r2SCAN with HSE06 band edges run on Mg2SnGeP4 (I-4), Sb on Ge's site finished: transition level above valence band (+1/0) = 1.63 eV, transition level below conduction band (+1/0) = 0.65 eV, transition level above valence band (0/-1) = 2.00 eV, transition level below conduction band (0/-1) = 0.27 eV
DD-RSH-CAM run on Dy2O3 (Ia-3), interstitial Cr (remark: further charges may be stable) finished: emission width at 300 K (hole capture at charge +2) = 0.89 eV